Compound & Symmetry & Case & measured & Functional & Remark & Result \\
\hline
gas-phase dipolar dissociation e⁻ + Ru(CO)(NH$_3$) → Ru(CO)⁻ + NH$_3$⁺ + e⁻ & - & - & - & r²SCAN-D4//ωB97X-D3(BJ) & not checked against measurements & thermochemical threshold at 0 K 9.98 eV \\
Ca/Ge co-substituted wurtzite AlN with cation-site fractions of 8.33% Ca and 8.33% Ge & - & fully relaxed, one Al$_{40}$Ca$_4$Ge$_4$N$_{48}$ SQS, uniform switching through the layered hexagonal (P6_3/mmc) structure & - & DFT-LDA & the same calculation in r2SCAN+rVV10 missed its lab check; real films switch at far lower fields & intrinsic E$_c$ from the steepest slope of the path (forward) 28.8 MV/cm; ideal coercive field from the steepest point of the switching energy profile, backward 28.5 MV/cm \\
atomic N on the Cu(111) surface & - & 2.0 N atoms/nm², most stable site & - & rev-vdW-DF2 & - & N height above the topmost atoms of the clean surface 1.11 Å; distance between N and the closest Cu atom 1.84 Å; partial charge on N from Bader analysis -0.85 e \\
Rh & Fm$\bar{3}$m, no. 225 & vacancy-mediated Ti diffusion, substitutional on the Rh site, paired with V_Rh & - & PBEsol on r²SCAN geometries & the same calculation in r2SCAN missed its lab check on differences between solutes & activation energy for diffusion including vacancy formation, thermal equilibrium vacancies 4.21 eV; activation energy for diffusion with a frozen-in vacancy concentration 2.04 eV \\
gaseous WSCl4⁻ & - & doublet, anion of: tetrachlorosulfidotungsten & - & ωB97X-D3(BJ) & - & Hirshfeld charge on W 0.35 e; Hirshfeld charge on S -0.23 e; Hirshfeld net atomic charge on each chlorine -0.28 e; Hirshfeld ρ$_s$(W) 0.84; Hirshfeld ρ$_s$(S) -0.06; Hirshfeld spin on each Cl 0.06 \\
diamond cubic Si & Fd$\bar{3}$m, no. 227 & substitutional Pd atom (Pd$_{Si}$), overall spin moment 1 μB when the defect charge is +1, 0 μB when it is 0 & Si (Fd-3m): defect level above the valence band = 0.31 eV (single crystal, for Pd, donor, substitutional, DLTS), defect level above the valence band = 0.32 eV (for Pd, donor, defect configuration uncertain, Hall effect or DLTS) & DD-r²SCAN & the spin is unsure & donor level (+/0) above E$_v$ 0.35 eV; donor level (+/0) below E$_c$ 0.80 eV \\
CCHCHCHCC* dissociation into CCHCHCHC* and C* on Ir(111) & - & - & - & rev-vdW-DF2 & not checked against measurements & ΔE$_{rxn}$ (species adsorbed separately) -0.56 eV \\
reaction cyclo[C(C(C)(CH))CHCHCCHCH]* → CHCHC(C(C)(CH))CHCHC* on Ru(10-11) & - & - & - & rev-vdW-DF2 & this method missed its lab check & activation energy from the adsorbed reactant 1.03 eV \\
first intermediate in the aqueous cleavage of the Ge-H bond of Ge(GeH3)F2-H (a cluster model of germanium) by F⁻ & - & 3 further explicit waters, etchant at 1 mol/L, associative path; at this point: adduct & - & B3LYP-D4/C-PCM & - & internuclear distance of the scissile Ge–H bond to the leaving group 1.533 Å \\
β-Si$_3$N$_4$ & - & Si-site Pt (Pt$_{Si}$), overall spin moment 1 μB when the defect charge is -1, 0 μB when it is -2 & - & HISS & the spin is unsure; such values missed their lab check & reorganization energy in charge state -1, from the optimized geometry of charge state -2 0.93 eV; S (q = -1, from the q = -2 geometry) 28; energy of the effective phonon mode at charge -1, 1D configuration coordinate for the -1/-2 transition 27 meV; reorganization energy in charge state -2, from the optimized geometry of charge state -1 0.83 eV; S (q = -2, from the q = -1 geometry) 27; energy of the effective phonon mode at charge -2, 1D configuration coordinate for the -1/-2 transition 24 meV \\
the gas-phase dissociative ionization e⁻ + CF3CH=CHCF3 → CF3CHCH⁺ + CF3 + 2 e⁻ & - & parent molecule: (E)-1,1,1,4,4,4-hexafluoro-2-butene & - & B2GP-PLYP-D3(BJ)//ωB97X-D3(BJ) & this method's mean absolute error is over its lab check's limit & thermochemical threshold at 0 K 13.85 eV \\
double-layer PtS$_2$ with a 180° interlayer rotation and atomic planes stacked AbC CbA from bottom to top & - & stacking order: bottom → top, anions: uppercase & - & HSE06-D3(BJ) on r²SCAN+rVV10 geometries & not checked against measurements; sensitive to the layer spacing, which this method didn't relax & E − E(AbC AcB) 168.92 meV per unit cell \\
orthorhombic Pca2_1 HfO$_2$:Y (6.25% of cation sites) with compensating vacancies on 1.56% and additional uncompensated vacancies on 1.56% of the O sites & - & cell and ions relaxed to zero stress, single Hf$_{30}$Y$_2$O$_{62}$ SQS cell & - & DFT-LDA & not checked against measurements & one third of the trace of the static dielectric tensor at fixed strain 21.4; average high-frequency dielectric constant ε$_∞$ 5.33; static relative permittivity ε$_r$ along the long axis a at constant strain 19.0; low-frequency dielectric constant along [010], clamped cell 23.3; κ along the polar axis c (static, fixed strain) 22.1 \\
clean Si(001)-2×1, with one Sb atom in the nearest like top site that isn't bonded to the site & - & reaction SiH2Cl2(g) → SiHCl2* + H* (dissociative adsorption) at the two atoms of one dimer (bare Si and bare Si), 2.36 nm² cell & - & transition-state theory on rev-vdW-DF2//r²SCAN+rVV10 & r2SCAN+rVV10 missed its lab check on barriers & log10[k(800 °C)/s⁻¹], starting from the adsorbed state 10.9; log10[k(1000 °C)/s⁻¹], starting from the adsorbed state 11.1 \\
lone lead atom on a free-standing one-layer 1H-MoS$_2$ membrane with a top-side S vacancy dimer & - & adsorption from the upper side, relaxed & - & r²SCAN+rVV10 & - & net atomic charge of Pb from Bader analysis 0.56 e; Hirshfeld magnetic moment of Pb 0.24 Bohr magnetons; total magnetic moment 2 Bohr magnetons; shortest Pb-Mo distance 3.04 Å \\
SiC & P6$_3$mc, no. 186 & Si PKA, 4H polytype, PKA on one of the inequivalent sites with 4 C nearest neighbors, 192-atom supercell at 0 K, recoil along [0.71 0.07 -0.78 1], 22° from the direction to a bonded neighbor, impact parameter 0.7 Å with the C atom 1.8 Å ahead & - & r²SCAN molecular dynamics & not checked against measurements & stored energy E$_{stored}$ of the relaxed displacement damage from a primary knock-on atom of 74 eV 24.20 eV \\
fluorine-on-oxygen substitutional defect in InGaZnO$_4$ (amorphous, low density, 4.75 g/cm³) & - & O site originally coordinated by Ga (1.83 Å), Zn (2.00 Å) and In (2.06 Å), E$_F$ at the CBM, referenced to ½F$_2$ and ½O$_2$ & - & HSE06 (relaxed in HSE06) & a learned potential made the glass; not checked against measurements; one site in one model; includes a lasting rearrangement of the glass & E$_{form}$, charge state -1 -0.16 eV \\
V$_2$B$_3$ & Cmcm, no. 63 & single-crystalline, (100) top surface, I ∥ [001], specularity parameter p = 0 at all surfaces & - & r²SCAN + a Boltzmann size-effect model & not checked against measurements; its bulk resistivity comes from a calculation that missed its lab check & 295 K resistivity of a square nanowire, 5 nm × 5 nm cross-section 25.8 μΩ·cm; 295 K resistivity of a square nanowire, 10 nm × 10 nm cross-section 18.0 μΩ·cm; 295 K resistivity of a square nanowire, 20 nm × 20 nm cross-section 14.0 μΩ·cm \\
gas-phase dissociative ionization e⁻ + MoMeCl4 → MoCl4 + CH3⁺ + 2 e⁻ & - & - & - & B2GP-PLYP-D3(BJ)//ωB97X-D3(BJ) & not checked against measurements & thermochemical threshold at 0 K 10.85 eV \\
post-reaction complex of the gas-phase protolysis Ir(CH$_2$CHCH$_2$)(CO)$_3$ + N$_2$H$_4$ → Ir(NH$_2$NH)(CO)$_3$ + CH$_3$CHCH$_2$ & - & S = 0 & - & PBE0-D3(BJ)//ωB97X-D3(BJ) & not checked against measurements & ΔH(298 K) relative to separated reactants -2.4 kJ mol⁻¹ \\
amorphous InGaZnO_x (In/Ga/Zn molar ratio 1/4/1) & - & O atom (bonded to 2 Ga and 1 Zn; 3.28 Å from the defect) (the higher in coupling of 2 such) at interstitial H (charge -1; as a hydroxyl; nearest metals Ga at 2.4 Å, Zn at 2.5 Å, Zn at 2.5 Å, Ga at 2.8 Å and In at 3.0 Å) & - & HSE06 on r²SCAN geometries & such values missed their lab check; a learned potential made the glass; it may ionize in a larger cell; metals trap two of the electrons, and in HSE06 such forms are almost never as stable as charge +1 & C_Q(¹⁷O) 4.54 MHz \\
gas-phase dissociative ionization e⁻ + SnMe(OH)3 → Sn(OH)3 + CH3⁺ + 2 e⁻ & - & - & - & r²SCAN-D4//ωB97X-D3(BJ) & not checked against measurements & thermochemical threshold at 0 K 12.75 eV \\
bare W(110) & - & reaction MoO2(acac)2 → MoO2(acac)* + acac* (MoO2(acac)2 = bis(acetylacetonato)dioxomolybdenum), 1.48 nm² cell, gas at 10 Pa & - & transition-state theory on rev-vdW-DF2//r²SCAN+rVV10 & this method missed its lab check on sticking probabilities; a higher saddle may lie on the way; other bonds change too; the adsorbed molecule has a nearly broken bond; the product can fall back, so it assumes a further step that takes 1 s; with estimated vibrations & log10(r$_{net}$ / s⁻¹) per site at 150 °C, competing reactions neglected 3.2; log10(r$_{net}$ / s⁻¹) per site at 250 °C, competing reactions neglected 2.3; log10(r$_{net}$ / s⁻¹) per site at 350 °C, competing reactions neglected 1.7; log10(r$_{net}$ / s⁻¹) per site at 450 °C, competing reactions neglected 1.3 \\
slab model of the orthorhombic Pca21 ZrO$_2$ (010) surface (free-standing, 6 cation layers) & - & P ∥ c, 1 × (O → 2 Cl) per face, 27 Å² cell & - & r²SCAN+rVV10 & not checked against measurements & mean effective coordination number CN_eff for cation plane 1 from the top surface and its counterpart from the bottom surface 6.25; mean effective coordination number CN_eff for cation plane 2 from the top surface and its counterpart from the bottom surface 6.8; mean effective coordination number CN_eff for cation plane 3 from the top surface and its counterpart from the bottom surface 6.8 \\
amorphous Al$_2$O$_3$ sandwiched between TiN(001) electrodes with 5.2 additional O atoms/nm² & - & N atom (bonded to 6 Ti at 2.10 to 2.15 Å; 3.0 Å from the defect's centre; 2.2 Å into the electrode from the electrode's outer plane) at an N vacancy (4.3 Å into the electrode from the electrode's outer plane) in a stack & - & PBEsol ΔSCF on r²SCAN geometries & atoms' shifts narrowly missed their lab check; one small model of the interface; the stack has a lower, rebuilt form & N 1s core-level binding energy referenced to E$_F$ and calibrated against one experimental peak 397.35 eV; N 1s XPS chemical shift from the mean line of the electrode interior in the defect-free stack -0.15 eV; initial-state (IS) core-level shift ΔE$_{IS}$ of N 1s, with the mean binding energy inside the electrode of the defect-free system taken as zero -0.13 eV; total minus initial-state N 1s core-level shift, both measured from the mean line inside the electrode in the defect-free model -0.02 eV \\
MgCo$_6$Ge$_6$ & P6/mmm, no. 191 & structure optimized with r2SCAN & - & PBEsol + Boltzmann transport with a constant mean free path & not checked against measurements & orbital magnetoresistance with the field perpendicular to the current (three-axis average, field × mean free path = 100 T nm) 2.5 %; orbital magnetoresistance with the field perpendicular to the current (three-axis average, field × mean free path = 1000 T nm) 38 %; three-axis-averaged longitudinal orbital magnetoresistance at Bλ = 100 T·nm 1.6 %; three-axis-averaged longitudinal orbital magnetoresistance at Bλ = 1000 T·nm 20 % \\
gaseous Ti(OMe)⁺ & - & cation of: methoxotitanium & - & ωB97M-V//ωB97X-D3(BJ) & - & lowest-energy spin multiplicity 3 \\
monoclinic (P21/c) ZrO2 with Al on 6.25% of the cation sites, Y on 6.25% of the cation sites and compensating vacancies on 3.12% of the O sites & - & stress-free, one quasi-random Zr28Al2Y2O62 cell & - & HSE06 on r²SCAN+rVV10 geometries & not checked against measurements & theoretical electronic band gap (counting any defect levels) 5.09 eV \\
the gas-phase dissociative electron attachment e⁻ + CH2SH → HSCH + H⁻ & - & parent molecule: sulfanylmethyl radical & - & ωB97M-V//ωB97X-D3(BJ) & not checked against measurements & thermochemical threshold at 0 K 2.95 eV \\
ZnO in the B4 (wurtzite) structure & - & stress-free, uniform polarization reversal through the layered hexagonal structure & - & r²SCAN+rVV10 & - & ½ΔP on switching, c-axis component 85.4 μC/cm²; mean anion displacement relative to the cations 1.251 Å; Z* of an anion averaged over its travel -2.00 e \\
amorphous In-Ga oxide (In:Ga = 2:1) & - & O atom (bonded to 4 In; 3.64 Å from the defect) at an O vacancy (charge +2; the missing O was bonded to 3 In and 1 Ga; nearest metals In at 2.1 Å, Ga at 2.1 Å, In at 2.4 Å, In at 2.7 Å and Ga at 3.1 Å) & - & HSE06 on r²SCAN geometries & such values missed their lab check; a learned potential made the glass & C_Q(¹⁷O) 2.94 MHz \\
N-substituted 3C-SiC (F-43m) at a doping level of 1.8×10²¹ atoms/cm³ (3.7% of Si lattice positions) & - & ordered neutral dopants, r2SCAN lattice parameters of the pristine host, site symmetry 3m & - & DFT (r2SCAN) & not checked against measurements & mean normal strain (ε$_{xx}$ + ε$_{yy}$ + ε$_{zz}$)/3 on freeing the cell -0.306 %; fractional lattice constant change divided by dopant number density -1.71 Å³; theoretical lattice-strain component of ΔE$_g$ upon doping -0.006 eV \\